Ag2TcBr6 in P-31m | HSE06 | calculated least direct gap: 1.94 eV
Fe2Sr3O5F2 in I4/mmm | HSE06 | calculated least direct gap: 3.69 eV
CsK2Sb in Fm-3m | HSE06 | calculated least direct gap: 1.62 eV; vs experiment: band gap 1.0 eV (cubic, p-type photocathode)
BaCaS2 in Pnma | r2SCAN | calculated least direct gap: 2.36 eV
CrMnBO4 in Pnma | HSE06 | calculated least direct gap: 3.11 eV | density: 4.66 g/cm³ | energy above competing phases: 97 meV/atom
AlFeCu2O5 in P2/c | r²SCAN+U | calculated least direct gap: 0.98 eV
PtCa2GeP4 in P1 | r2SCAN | calculated least direct gap: 0.61 eV
ZnO in I4/mcm | HSE06 | calculated least direct gap: 3.25 eV; vs experiment: ZnO (P63mc): band gap 3.37 eV (300 K)
ReFeF7 in C2/c | HSE06+D3 | calculated least direct gap: 0.97 eV | density: 4.36 g/cm³
CsInO2 in I-42d | HSE06 | calculated least direct gap: 3.41 eV
CaAs2Se4 in P41212 | r2SCAN | calculated least direct gap: 1.20 eV
CsClO4 in I-4 | HSE06 | calculated least direct gap: 7.74 eV